According to PBEsol, Ge replacing Nb in B-niobium(V) oxide [C2/c] (1-in-8 replacement) has a total spin magnetic moment of the cell of 0.997 Bohr magnetons and a max. atomic spin moment m_s of 0.345 Bohr magnetons.